Calculated properties

When the (110) surface plane of MgScRhPt (space group F-43m, #216) (6.7 Å thick film) is calculated with DFT-HSE06, the WF is 4.14 eV. We ran DFT-HSE06 on the (100) surface of Mg3Y2Co2 (space group Cmmm) (5.6 Å film) and found that its WF is 3.51 eV. When the (110) surface of Ru2Al3 (space group I4/mmm) (8.7 Å film) is calculated with DFT (LDA), the WF is 4.84 eV. We ran HSE06+D3(BJ) on a freestanding sheet of Ti₂PS₂ (space group R-3m, #166) (layer number N = 1) and found that its WF is 5.61 eV.